[SCAN] Lu2Ga (I4/mmm): average volume per atom = 23.1 Å3/atom
[SOGGA] W3Ta (R-3m), with the lattice vectors of W3Fe: DOS near EF (about ±0.4 eV) = 0.356 states/eV per atom
[PBEsol] HfFe4Au (F-43m): lowest ω_opt(Γ) (< 0 if imaginary) = 123.2 1/cm
[PBEsol] TiRhAs (F-43m): static dielectric constant κ = 26.2
[HSE06] SrSi2 (P4/nmm): DOS near EF (about ±0.2 eV) = 0.502 states/eV per atom
[PET-MAD-S 1.6 (machine-learned potential)] Na2NiZnO4 (P2/m): Voigt–Reuss–Hill shear modulus = 68.66 GPa, Hill-averaged Young's modulus = 174.2 GPa, VRH Poisson's ratio = 0.269, longitudinal sound speed in the polycrystalline material = 6.684 km s⁻¹, transverse sound velocity vt of the polycrystalline aggregate = 3.760 km s⁻¹, Debye characteristic temperature from elastic data = 578.1 K
[HSE06] SnAs (P63/mmc): calculated energy gap = 0.00 eV
[optPBE-vdW] CaAgSCl (R3m) (remark: doubtful): hole effective mass mh* harmonically averaged over directions = 0.897 m_0
[PBEsol] Mn2CoB2 (Cmmm): magnetic moment = 0.96 μ_B/atom
[r²SCAN] wurtzite BeTe: energy relative to zinc blende = 6.53 meV/atom
[r²SCAN] Ga2PSb (R3m), -2.4% (0001) biaxial strain: strain-induced change in total energy = 13.66 meV/atom, average of the two in-plane principal stresses (tension taken as positive) = -3.898 GPa
[MS-B86bl] HfSe3 (P21/m), -0.5% (001) biaxial strain: calculated smallest direct gap = 0.746 eV
[GFN1-xTB (tight binding)] SiSn (Fmmm), -0.8% (010) biaxial strain (remark: doubtful: it relaxed to a cell whose proportions differ from the given one's by over 8%): average volume per atom = 27.6 Å3/atom
[PBEsol] AgCu5 (P-62m): E_form = 0.07 eV atom⁻¹
[PET-MAD-S 1.6 (machine-learned potential)] Mo8Pd (I4/mmm): bulk elastic modulus = 193 GPa
[SCAN+rVV10] KBO2 (I-42d): hole effective mass mh* harmonically averaged over directions = 1.479 m_0
[HSE06] TiCu2Zn (F-43m): DOS near EF (about ±0.2 eV) = 0.321 states/eV per atom, mean Fermi velocity ⟨vF⟩ = 5.203 10⁵ m/s
[LAK] TaRu (P4/nmm): DOS near EF (about ±0.2 eV) = 0.684 states/eV per atom, mean Fermi velocity ⟨vF⟩ = 3.956 10⁵ m/s
[PBEsol] Ti2Ru3Al (P4/mmm), +1.2% biaxial strain in the (001) plane: strain-induced change in total energy = 5.644 meV/atom, average of the two in-plane principal stresses (tension taken as positive) = 5.314 GPa
[GW (G0W0@r²SCAN)] SnSiO4 (Cmmm), -3% (001) biaxial strain: calculated smallest direct gap = 5.285 eV
[HSE06] Hf3TiPb2 (Fmm2): DOS near EF (about ±0.2 eV) = 0.378 states/eV per atom
[LDA] Ag2TeBr6 (R-3), on the lattice of Ag2TeCl6: lowest ω_opt(Γ) (< 0 if imaginary) = 35.29 1/cm
[HSE06] ScInS2 (R3m): calculated smallest direct gap = 2.002 eV
[r²SCAN] Pb2SSe (C2/m): average volume per atom = 28.0 Å3/atom